Calculated properties

Q: What does PET-OMat-S (machine-learned potential) give for LuScNi2Ga4 (No. 38)?
A: The Voigt–Reuss–Hill shear modulus is 53.25 GPa, the polycrystalline Young's modulus (Hill) is 135.7 GPa, the frequency of the highest optical mode at Γ in the computed cell is 235.1 cm^-1, the mixing enthalpy with respect to Cmcm ScNiGa2 and Cmcm LuNiGa2 is 2.162 meV atom⁻¹, the ν_VRH is 0.274 and the longitudinal wave velocity of the polycrystalline aggregate is 4.654 km/s.